First-principles data

Task: estimate the r2SCAN with HSE06's shift result for S-Ge glass (17 at.% Ge, balance S) (remark: a learned potential made the glass).
Answer: refractive index at 1550 nm 2.064

Q: What does r2SCAN with HSE06's shift give for Sb-S-Se glass (36 at.% S and 13 at.% Se, balance Sb) (remark: a learned potential made the glass)?
A: The refractive index at 1550 nm is 3.507.

Q: What does r2SCAN with HSE06's shift give for S-As glass (18 at.% As, balance S) (remark: a learned potential made the glass)?
A: The refractive index at 1550 nm is 2.216.

Q: What does r2SCAN with HSE06's shift give for Se-Si-Ge glass (34 at.% Si and 26 at.% Ge, balance Se) (remark: a learned potential made the glass)?
A: The refractive index at 1550 nm is 3.213.

Q: What does r2SCAN with HSE06's shift give for Te-Si-Ge-P glass (27 at.% Si, 25 at.% Ge and 11 at.% P, balance Te) (remark: a learned potential made the glass)?
A: The refractive index at 1550 nm is 4.115.

Task: estimate the r2SCAN with HSE06's shift result for As-S-Se glass (40 at.% S and 17 at.% Se, balance As) (remark: a learned potential made the glass).
Answer: refractive index at 1550 nm 2.662

Task: estimate the r2SCAN with HSE06's shift result for Ge-Se-Sb glass (31 at.% Se and 20 at.% Sb, balance Ge) (remark: a learned potential made the glass).
Answer: refractive index at 1550 nm 4.421

Task: estimate the r2SCAN with HSE06's shift result for Te-Ge-Se glass (39 at.% Ge and 21 at.% Se, balance Te) (remark: a learned potential made the glass).
Answer: refractive index at 1550 nm 4.079

Task: estimate the r2SCAN with HSE06's shift result for S-Se-Ge-As glass (29 at.% Se, 16 at.% Ge and 15 at.% As, balance S) (remark: a learned potential made the glass).
Answer: refractive index at 1550 nm 2.294

Q: What does r2SCAN with HSE06's shift give for As-S-P-Sb glass (32 at.% S, 9 at.% P and 9 at.% Sb, balance As) (remark: a learned potential made the glass)?
A: The refractive index at 1550 nm is 3.349.

Q: What does r2SCAN with HSE06's shift give for Se-S-As glass (33 at.% S and 7 at.% As, balance Se) (remark: a learned potential made the glass)?
A: The refractive index at 1550 nm is 2.428.

Task: estimate the r2SCAN with HSE06's shift result for Se-Ge-Si glass (29 at.% Ge and 18 at.% Si, balance Se) (remark: a learned potential made the glass).
Answer: refractive index at 1550 nm 2.802

Task: estimate the r2SCAN with HSE06's shift result for amorphous As25Ge25Se50 (remark: a learned potential made the glass).
Answer: refractive index at 1550 nm 3.001

Q: What does r2SCAN with HSE06's shift give for GeSbTe glass (atomic ratio Ge:Sb:Te = 10:60:30) (remark: a learned potential made the glass)?
A: The refractive index at 1550 nm is 5.979.

Q: What does r2SCAN with HSE06's shift give for Se-As glass (33 at.% As, balance Se) (remark: a learned potential made the glass)?
A: The refractive index at 1550 nm is 2.791.

Task: estimate the r2SCAN with HSE06's shift result for amorphous Ge34P11Te35Se20 (remark: a learned potential made the glass).
Answer: refractive index at 1550 nm 3.861

Q: What does r2SCAN with HSE06's shift give for Se-Te-Ge glass (29 at.% Te and 23 at.% Ge, balance Se) (remark: a learned potential made the glass)?
A: The refractive index at 1550 nm is 2.944.

Q: What does r2SCAN with HSE06's shift give for As-Se-Ge glass (34 at.% Se and 16 at.% Ge, balance As) (remark: a learned potential made the glass)?
A: The refractive index at 1550 nm is 3.199.

Task: estimate the r2SCAN with HSE06's shift result for amorphous Sb19Ge14Te36S31 (remark: a learned potential made the glass).
Answer: refractive index at 1550 nm 3.315

Task: estimate the r2SCAN with HSE06's shift result for Te-S-Ag glass (17 at.% S and 5 at.% Ag, balance Te) (remark: a learned potential made the glass).
Answer: refractive index at 1550 nm 4.710

Q: What does r2SCAN with HSE06's shift give for amorphous As32Se68 (remark: a learned potential made the glass)?
A: The refractive index at 1550 nm is 2.792.

Q: What does r2SCAN with HSE06's shift give for Se-As-Ge glass (25 at.% As and 7 at.% Ge, balance Se) (remark: a learned potential made the glass)?
A: The refractive index at 1550 nm is 2.691.

Q: What does r2SCAN with HSE06's shift give for Te-Sb glass (31 at.% Sb, balance Te) (remark: a learned potential made the glass)?
A: The refractive index at 1550 nm is 5.055.

Q: What does r2SCAN with HSE06's shift give for AsTe glass (atomic ratio As:Te = 40:60) (remark: a learned potential made the glass)?
A: The refractive index at 1550 nm is 4.500.

Task: estimate the r2SCAN with HSE06's shift result for amorphous As23Se70Te7 (remark: a learned potential made the glass).
Answer: refractive index at 1550 nm 3.054

Task: estimate the r2SCAN with HSE06's shift result for Se-Te-Ge glass (36 at.% Te and 5 at.% Ge, balance Se) (remark: a learned potential made the glass).
Answer: refractive index at 1550 nm 3.677

Q: What does r2SCAN with HSE06's shift give for Se-Ge-Ga glass (28 at.% Ge and 19 at.% Ga, balance Se) (remark: a learned potential made the glass)?
A: The refractive index at 1550 nm is 3.127.

Q: What does r2SCAN with HSE06's shift give for Te-Se-Ge-Ga glass (24 at.% Se, 11 at.% Ge and 9 at.% Ga, balance Te) (remark: a learned potential made the glass)?
A: The refractive index at 1550 nm is 3.880.

Task: estimate the r2SCAN with HSE06's shift result for amorphous Sb14Ge11Te50S25 (remark: a learned potential made the glass).
Answer: refractive index at 1550 nm 3.912

Q: What does r2SCAN with HSE06's shift give for amorphous As29Se38Te33 (remark: a learned potential made the glass)?
A: The refractive index at 1550 nm is 3.490.

Q: What does r2SCAN with HSE06's shift give for amorphous Sb17In16Ge14Te53 (remark: a learned potential made the glass)?
A: The refractive index at 1550 nm is 4.602.

Q: What does r2SCAN with HSE06's shift give for amorphous Ge41As20Sn8Te31 (remark: a learned potential made the glass)?
A: The refractive index at 1550 nm is 5.024.